| compound | symmetry | functional | mean atomic volume [Å³/atom] |
|---|---|---|---|
| In₄NPSb₂ | R3m, No. 160 | GGA-PBEsol | 27.0 |
| WRu3 | Pm-3m | rev-vdW-DF2 | 14.1 |
| Na4AuI5 | R-3m | SevenNet-0 (machine-learned potential) | 32.8 |
| Ba2Ca2SbBiS | I4mm | r2SCAN meta-GGA | 36.1 |